Computed values

HSE06 hybrid DFT predicts that Os on Hf's site in monoclinic HfO2 (space group P21/c) (charge +1, spin 3/2, about C1 symmetry, nucleus: O with 1 Os at 1.89 Å and 2 Hf at 2.11 to 2.20 Å, 1.89 Å from the atom with the most spin) has a ¹⁷O A-tensor eigenvalue of smallest magnitude of 5.95 MHz, an intermediate-magnitude principal value of the ¹⁷O hyperfine tensor of -8.43 MHz, a largest-magnitude principal value of the ¹⁷O hyperfine tensor of -13.4 MHz and a core-polarisation term of the isotropic ¹⁷O HFCC of 7.62 MHz.

HSE06 hybrid DFT predicts that a zinc–carbon defect pair (Zn_{Al}–C_{O}) in sapphire (Al2O3) (charge +2, spin 1/2, about C1 symmetry, nucleus: O with 1 C at 1.42 Å and 3 Al at 1.90 to 2.16 Å, 1.42 Å from the atom with the most spin) has a ¹⁷O A-tensor eigenvalue of smallest magnitude of 3.62 MHz, an intermediate-magnitude principal value of the ¹⁷O hyperfine tensor of 5.20 MHz, a largest-magnitude principal value of the ¹⁷O hyperfine tensor of -37.2 MHz and a core-polarisation term of the isotropic ¹⁷O HFCC of 9.57 MHz.

HSE06 hybrid DFT gives a substitutional iron impurity at the yttrium site (Fe_{Y}) in cubic Y2O3 (charge -2, spin 3/2, on the Y site with 6 O at a mean 2.28 Å, about C1 symmetry, nucleus: O with 3 Y at 2.17 to 2.23 Å, 2.84 Å from the atom with the most spin) a ¹⁷O A-tensor eigenvalue of smallest magnitude of -0.86 MHz, an intermediate-magnitude principal value of the ¹⁷O hyperfine tensor of -0.90 MHz, a largest-magnitude principal value of the ¹⁷O hyperfine tensor of -4.65 MHz and a core-polarisation term of the isotropic ¹⁷O HFCC of 0.72 MHz.

HSE06 hybrid DFT predicts that a lanthanum–lanthanum defect pair (La_{Zr}–La_{Zr}) in monoclinic ZrO2 (charge -1, spin 1/2, about C1 symmetry, nucleus: O with 3 Zr at 2.06 to 2.15 Å, 2.56 Å from the atom with the most spin) (remark: this charge is never the stable one) has a ¹⁷O A-tensor eigenvalue of smallest magnitude of -2.78 MHz, an intermediate-magnitude principal value of the ¹⁷O hyperfine tensor of -2.83 MHz, a largest-magnitude principal value of the ¹⁷O hyperfine tensor of -36.8 MHz and a core-polarisation term of the isotropic ¹⁷O HFCC of 9.42 MHz.

HSE06 hybrid DFT predicts that a substitutional zinc impurity at the titanium site (Zn_{Ti}) in rutile TiO2 (space group P42/mnm, no. 136) (charge -1, spin 1/2, about Cs symmetry, nucleus: O with 2 Ti at 2.09 Å and 1 Zn at 2.11 Å, with the most spin) (remark: this charge is never the stable one) has a ¹⁷O A-tensor eigenvalue of smallest magnitude of 79.8 MHz, an intermediate-magnitude principal value of the ¹⁷O hyperfine tensor of 80.2 MHz, a largest-magnitude principal value of the ¹⁷O hyperfine tensor of -312 MHz and a core-polarisation term of the isotropic ¹⁷O HFCC of 113 MHz.

HSE06 hybrid DFT predicts that vanadium (V, which isn't a vacancy) on Ge's site in rutile GeO2 (space group P42/mnm) (charge -1, spin 1, about D2h symmetry, nucleus: O with 2 Ge at 1.84 to 1.85 Å and 1 V at 1.97 Å, 1.97 Å from the atom with the most spin, mean of 4 alike) has a ¹⁷O A-tensor eigenvalue of smallest magnitude of 1.75 MHz, an intermediate-magnitude principal value of the ¹⁷O hyperfine tensor of 4.14 MHz, a largest-magnitude principal value of the ¹⁷O hyperfine tensor of 5.13 MHz and a core-polarisation term of the isotropic ¹⁷O HFCC of 0.17 MHz.

HSE06 hybrid DFT predicts that a substitutional silver impurity at the gallium site (Ag_{Ga}) in β-Ga2O3 (charge 0, spin 1, on the Ga site with 6 O at a mean 2.00 Å, about Cs symmetry, nucleus: O with 2 Ga at 1.81 to 1.82 Å and 1 Ag at 2.08 Å, 2.08 Å from the atom with the most spin) has a ¹⁷O A-tensor eigenvalue of smallest magnitude of -34.6 MHz, an intermediate-magnitude principal value of the ¹⁷O hyperfine tensor of -34.9 MHz, a largest-magnitude principal value of the ¹⁷O hyperfine tensor of -70.2 MHz and a core-polarisation term of the isotropic ¹⁷O HFCC of 9.03 MHz.

HSE06 hybrid DFT predicts that a substitutional technetium impurity at the tin site (Tc_{Sn}) in cassiterite (SnO2) (charge +2, spin 1/2, about D2h symmetry, nucleus: O with 3 Sn at 2.04 to 2.07 Å, 5.67 Å from the atom with the most spin, mean of 4 alike) has a ¹⁷O A-tensor eigenvalue of smallest magnitude of -0.23 MHz, an intermediate-magnitude principal value of the ¹⁷O hyperfine tensor of -0.26 MHz, a largest-magnitude principal value of the ¹⁷O hyperfine tensor of -0.86 MHz and a core-polarisation term of the isotropic ¹⁷O HFCC of 0.09 MHz.

HSE06 hybrid DFT predicts that a tungsten–silicon defect pair (W_{Hf}–Si_{Hf}) in ordered Hf0.5Zr0.5O2 (space group Pc, no. 7) (polar orthorhombic phase, Hf and Zr in alternate (001) planes, charge -1, spin 3/2, about C1 symmetry, nucleus: O with 1 Si at 1.67 Å and 2 Zr at 2.16 to 2.32 Å, 3.15 Å from the atom with the most spin) has a ¹⁷O A-tensor eigenvalue of smallest magnitude of -4.11 MHz, an intermediate-magnitude principal value of the ¹⁷O hyperfine tensor of -4.18 MHz, a largest-magnitude principal value of the ¹⁷O hyperfine tensor of -7.11 MHz and a core-polarisation term of the isotropic ¹⁷O HFCC of 0.55 MHz.

HSE06 hybrid DFT predicts that a vacancy–boron defect pair (V_{Mg}–B_{Mg}) in rock-salt MgO (charge 0, spin 1/2, about Cs symmetry, nucleus: O with 5 Mg at 2.13 to 2.23 Å, with the most spin) (remark: HSE06, which gave the structure, may spread the hole too far) has a ¹⁷O A-tensor eigenvalue of smallest magnitude of 70.8 MHz, an intermediate-magnitude principal value of the ¹⁷O hyperfine tensor of 70.8 MHz, a largest-magnitude principal value of the ¹⁷O hyperfine tensor of -275 MHz and a core-polarisation term of the isotropic ¹⁷O HFCC of 96.8 MHz.

HSE06 hybrid DFT gives Co on Hf's site in HfSiO4 (space group I41/amd) (charge +1, spin 3, about C1 symmetry, nucleus: O with 1 Si at 1.67 Å and 1 Hf at 2.15 Å, 2.86 Å from the atom with the most spin) (remark: a lower, rearranged state exists; the ground state is unsure) a ¹⁷O A-tensor eigenvalue of smallest magnitude of 10.9 MHz, an intermediate-magnitude principal value of the ¹⁷O hyperfine tensor of 11.6 MHz, a largest-magnitude principal value of the ¹⁷O hyperfine tensor of -46.7 MHz and a core-polarisation term of the isotropic ¹⁷O HFCC of 16.2 MHz.

HSE06 hybrid DFT predicts that a substitutional manganese impurity at the titanium site (Mn_{Ti}) in antiferrodistortive SrTiO3 (charge -2, spin 5/2, about Ci symmetry, nucleus: O with 1 Ti at 1.81 Å, 1 Mn at 2.08 Å and 4 Sr at 2.66 to 2.85 Å, 2.08 Å from the atom with the most spin, mean of 6 alike) (remark: some of the distortion may be the host's own) has a ¹⁷O A-tensor eigenvalue of smallest magnitude of -8.70 MHz, an intermediate-magnitude principal value of the ¹⁷O hyperfine tensor of -8.80 MHz, a largest-magnitude principal value of the ¹⁷O hyperfine tensor of -11.7 MHz and a core-polarisation term of the isotropic ¹⁷O HFCC of 0.33 MHz.

HSE06 hybrid DFT predicts that Hf on In's site next to Zn on Ga's site in InGaZnO4 (space group P2/m) (Ga and Zn ordered in rows, charge +1, spin 1/2, on the In site with 6 O at a mean 2.19 Å, about Cs symmetry, nucleus: O with 1 Ga at 1.95 Å and 3 In at 2.18 to 2.25 Å, 2.69 Å from the atom with the most spin) has a ¹⁷O A-tensor eigenvalue of smallest magnitude of 2.95 MHz, an intermediate-magnitude principal value of the ¹⁷O hyperfine tensor of 3.05 MHz, a largest-magnitude principal value of the ¹⁷O hyperfine tensor of -15.9 MHz and a core-polarisation term of the isotropic ¹⁷O HFCC of 5.12 MHz.